DFT results

Crystal & Symmetry & Theory & Conduction-band effective mass [mₑ] \\
\hline
C$_{19}$H$_{12}$O$_2$S & #2 & r2SCAN+rVV10 & 7.90 \\
Cs3Rb4NaBr8 & R-3m & r2SCAN+rVV10 & 0.40 \\
SrCeAsP & #160 & r2SCAN+rVV10 & 32.00 \\
RhSiTe & #14 & r²SCAN & 0.50 \\
Bi2 Ce1 Li3 & P3̄m1 & r²SCAN & 0.53 \\
KGdS2 & R-3m & r2SCAN+rVV10 & 0.68 \\
Ba$_3$ErNp$_2$O$_9$ & #8 & r²SCAN & 35.00 \\
Ca3SnSe4 & P4/mmm & r2SCAN+rVV10 & 0.14 \\
Nb$_2$Ru$_3$Sn$_2$ & #160 & r²SCAN & 0.31 \\
Tl$_3$NbSe$_2$S$_2$ & #42 & r2SCAN+rVV10 & 1.30 \\
Li2PtH4 & I4/mmm & r²SCAN & 0.38 \\
Ba$_2$ZnCoO$_2$Te$_2$ & #156 & r2SCAN+rVV10 & 5.10 \\
H$_2$S (hydrogen sulphide) & #57 & r2SCAN+rVV10 & 0.65 \\
MnCr$_2$TeO$_8$ & #65 & r2SCAN+U & 1.00 \\
ZnIn$_2$TiO$_6$ & #146 & r²SCAN & 0.41 \\
CaLaCoNbO6 & Pc & r2SCAN+U & 9.10 \\